First-principles data

Q: What does HSE06-D3(BJ)//r2SCAN+rVV10 with a ωB97M-V cluster correction give for the etch step (*N)2(*NH)SiCl + HCl(g) + H2O(g) → (*N)(*NH)SiCl2 + *NH + H2O(g) (HCl breaking the Si-N back bond (to *N), with H2O as the proton's relay) on NH₂/NH-terminated β-Si₃N₄(0001) (6.0 NH₂/nm², 6.0 NH/nm²) (1.50 nm² supercell) (remark: r2SCAN+rVV10 missed its lab check on barriers; a higher saddle may lie on the way; a proton is already shared or passed in the adsorbed state)?
A: The intrinsic activation barrier (referenced to the adsorbed reactants) is 3.24 eV.

Q: What does RPBE//r2SCAN+rVV10 give for the ligand transfer F* + BCl3 → Cl* + BFCl2, which hands Cl to a top Zr atom (originally bonded to 5 F and 3 O) on ZrO₂(1̄11) (monoclinic, fluorinated surface, 18.0 F/nm²) (surface unit cell of 1.33 nm²) (remark: r2SCAN+rVV10 missed its lab check on barriers; a higher saddle may lie on the way; the starting site has a lower form; the surface is metastable, as it has a lower form)?
A: The backward barrier from the adsorbed product state is 0.04 eV.

Q: What does RPBE ΔSCF on r2SCAN+rVV10 geometries give for a surface O atom (bonded to 3 W, and to Al of the adsorbate; 0.2 Å above the adsorbate-free surface's top heavy atom; one of 2 alike) beside the adsorbed product of the step AlMe3 → AlMe2* + Me* on W(110), with half a layer of O in threefold hollows (2×1) (coverage 0.88 per nm²) (remark: its lab check passed, but had no case like this; the product may have lower forms)?
A: The binding energy of the O 1s photoemission line (zero at the Fermi level, calibrated using one measured line) is 531.10 eV.

Task: estimate the harmonic transition-state theory on rev-vdW-DF2 result for Rh(CH₂CHCH₂)(CO)₂_ads → Rh(CH₂CHCH₂)(CO)_ads + CO_ads on the Rh(111) slab (areal density of preadsorbed CO = 7.9 nm⁻²) (1.01 nm² surface supercell) (remark: this method missed its lab check on clean surfaces' barriers; may be too fast, as any rise to the separated fragments isn't counted).
Answer: base-10 logarithm of the forward reaction rate constant in s⁻¹ at 200 °C 9.3, base-10 logarithm of the forward reaction rate constant in s⁻¹ at 300 °C 9.9, base-10 logarithm of the forward reaction rate constant in s⁻¹ at 400 °C 10.4 and base-10 logarithm of the reaction probability per incident gas molecule at 300 °C, if not blocked by the layer 0.0